Within DFT-PBEsol, tetragonal C4 Co1 Mg1 N4 Se4 in I4̄, #82 is found to have a mean atomic volume of 21 Å^3/atom.
tetragonal Mg5 Zr4 in I4/mmm, #139 was studied in EAM (force field), where its mean atomic volume equals 22 Å^3/atom.
Within DFT-r2SCAN, orthorhombic Au1 Bi1 Pb1 in Fddd, #70 is found to have a mean atomic volume of 26 Å^3/atom.
Within EAM (force field), ZrTiAg8 in C2/m is found to have a mean atomic volume of 18 Å^3/atom.